Simulation summary

Within r2SCAN+rVV10//rev-vdW-DF2, TaCp(CO)4 adsorbed on N-terminated ε-TaN(10-11) (remark: the same calculation in rev-vdW-DF2 missed its lab check) is found to have an adsorption energy (negative values indicate binding) of -4.39 eV and a reaction energy to form it from solid tantalum and gaseous CH4, H2O and H2 of 10.43 eV. RuO4 adsorbed on bare monoclinic HfO2(001) (coverage 0.95 per nm², intact) was studied in RPBE-D3//r2SCAN+rVV10 (remark: not checked against measurements; the surface is metastable, as it has a lower form; a bond of the surface opens), where its E_ads (negative for stable adsorption) equals -1.23 eV.